DFT results

Crystal & Space group & Functional & Result \\
\hline
BaPd2InGe & P4/nmm & DFT (r2SCAN) & d_NN(Pd–Ge) 2.56 angstrom; d_NN(Pd–In) 2.81 angstrom; d_NN(Ba–Pd) 3.44 angstrom \\
Ca6Pd5Au & Immm & DFT (r2SCAN) & d_NN(Ca–Pd) 3.02 angstrom; d_NN(Ca–Au) 3.07 angstrom \\
Y2VRu3 & Cmmm & DFT (r2SCAN) & d_NN(V–Ru) 2.52 angstrom; d_NN(Y–Ru) 2.74 angstrom \\
UNpGa & P-1 & DFT (r2SCAN) & d_NN(U–Np) 2.52 angstrom; nearest-neighbour spacing d(Ga–Ga) 3.03 angstrom \\
Sr2ErReO6 & Fm-3m & DFT (r2SCAN) & d_NN(Re–O) 1.95 angstrom; d_NN(Er–O) 2.16 angstrom; d_NN(Sr–O) 2.91 angstrom \\
C3H6Cl4CuN2O & P21/c & r2SCAN+rVV10 & d_NN(H–Cl) 2.17 angstrom; d_NN(Cu–Cl) 2.26 angstrom \\
Rb2GeB4O9 & P21 & DFT (r2SCAN) & d_NN(B–O) 1.36 angstrom; d_NN(Ge–O) 1.74 angstrom; d_NN(Rb–O) 2.78 angstrom \\
Sr3Pt7Au2 & R-3m & DFT (r2SCAN) & nearest-neighbour spacing d(Pt–Pt) 2.73 angstrom; d_NN(Pt–Au) 2.77 angstrom; d_NN(Sr–Pt) 3.15 angstrom; d_NN(Sr–Au) 3.18 angstrom \\
CeBiPuO2 & I4mm & DFT (r2SCAN) & d_NN(Ce–O) 2.33 angstrom; d_NN(Pu–O) 2.33 angstrom; d_NN(Bi–Pu) 3.52 angstrom \\
BiAuO3 & Pbcm & DFT (r2SCAN) & d_NN(Au–O) 1.99 angstrom; d_NN(Bi–O) 2.29 angstrom \\
Rb2TlInF6 & R-3 & DFT (r2SCAN) & d_NN(In–F) 2.08 angstrom; d_NN(Tl–F) 2.69 angstrom; d_NN(Rb–F) 2.80 angstrom \\
MgPt5Sn & P4/mmm & DFT (r2SCAN) & d_NN(Pt–Sn) 2.72 angstrom; d_NN(Mg–Pt) 2.77 angstrom \\
Sc6Zn2ON & Fm-3m & DFT (r2SCAN) & d_NN(Sc–N) 2.17 angstrom; d_NN(Sc–O) 2.20 angstrom; d_NN(Sc–Zn) 3.09 angstrom \\
Ca2GaF7 & Pnma & DFT (r2SCAN) & d_NN(Ga–F) 1.86 angstrom; d_NN(Ca–F) 2.24 angstrom \\
C13H10IN3O7 & P-1 & r2SCAN+rVV10 & d_NN(H–N) 1.02 angstrom; d_NN(H–O) 1.05 angstrom; d_NN(C–H) 1.08 angstrom; d_NN(O–N) 1.23 angstrom; d_NN(C–O) 1.24 angstrom; nearest-neighbour spacing d(C–C) 1.38 angstrom \\
Sc4NiGa & C2/c & DFT (r2SCAN) & d_NN(Sc–Ni) 2.64 angstrom; d_NN(Sc–Ga) 2.89 angstrom \\
Li3PuAs2 & P-3m1 & DFT (r2SCAN) & d_NN(Li–As) 2.57 angstrom; nearest-neighbour spacing d(Li–Li) 2.66 angstrom; d_NN(Pu–As) 3.02 angstrom \\
Na4SbI & I41/amd & r2SCAN+rVV10 & d_NN(Na–Sb) 3.08 angstrom; d_NN(Na–I) 3.34 angstrom \\
Cu3RhO6 & R3 & DFT (r2SCAN) & d_NN(Cu–O) 1.95 angstrom; d_NN(Rh–O) 1.98 angstrom \\
RbKMnSe2S & C2/m & r2SCAN+rVV10 & d_NN(Mn–S) 2.21 angstrom; d_NN(Mn–Se) 2.26 angstrom; d_NN(K–Se) 3.22 angstrom; d_NN(Rb–Se) 3.46 angstrom \\
CrFePt6 & P4/mmm & DFT (r2SCAN) & d_NN(Fe–Pt) 2.73 angstrom; nearest-neighbour spacing d(Pt–Pt) 2.73 angstrom; d_NN(Cr–Pt) 2.76 angstrom \\
CsTl2PaI8 & P2/m & r2SCAN+rVV10 & d_NN(Pa–I) 2.92 angstrom; d_NN(Tl–I) 3.26 angstrom; d_NN(Cs–I) 3.89 angstrom \\
HfZr3O & Pm-3m & DFT (r2SCAN) & d_NN(Zr–O) 2.27 angstrom; d_NN(Hf–Zr) 3.21 angstrom \\
NaAg2InCl6 & R3 & r2SCAN+rVV10 & d_NN(In–Cl) 2.53 angstrom; d_NN(Ag–Cl) 2.63 angstrom; d_NN(Na–Cl) 2.70 angstrom \\
La2Rh3 & Cmce & DFT (r2SCAN) & nearest-neighbour spacing d(Rh–Rh) 2.63 angstrom; d_NN(La–Rh) 2.93 angstrom \\
Pu(TeO3)2 & P21/c & r2SCAN+U & d_NN(Te–O) 1.87 angstrom; d_NN(Pu–O) 2.23 angstrom \\
NbCo7 & Fm-3m & DFT (r2SCAN) & nearest-neighbour spacing d(Co–Co) 2.54 angstrom; d_NN(Nb–Co) 2.54 angstrom \\
Ni2Co2Te5 & P-1 & DFT (r2SCAN) & d_NN(Co–Te) 2.56 angstrom; d_NN(Ni–Te) 2.58 angstrom \\
Pt6AuSn & P4/mmm & DFT (r2SCAN) & nearest-neighbour spacing d(Pt–Pt) 2.82 angstrom; d_NN(Pt–Sn) 2.82 angstrom; d_NN(Pt–Au) 2.83 angstrom \\
Li5OsO5 & C2/m & DFT (r2SCAN) & d_NN(Os–O) 1.92 angstrom; d_NN(Li–O) 1.93 angstrom \\
K2AgCdBr5 & Cmc21 & r2SCAN+rVV10 & d_NN(Ag–Br) 2.64 angstrom; d_NN(Cd–Br) 2.66 angstrom; d_NN(K–Br) 3.20 angstrom \\
K3CuMg2Cl9 & C2/m & DFT (r2SCAN) & d_NN(Cu–Cl) 2.25 angstrom; d_NN(Mg–Cl) 2.45 angstrom; d_NN(K–Cl) 3.14 angstrom \\